DFT results

crystal & space group & functional & formation energy from the elements [eV/atom] \\
\hline
strontium magnesium phosphide (SrMg$_2$P$_2$) & P$\bar{3}$m1 & HSE & -1.09 \\
barium zinc oxide (BaZnO$_2$) & P3$_1$21 & r2SCANh & -2.28 \\
Hf4Fe4Ge7 & I4/mmm & r²SCAN & -0.43 \\
HoCoGe3 & Cmmm & r²SCAN & -0.50 \\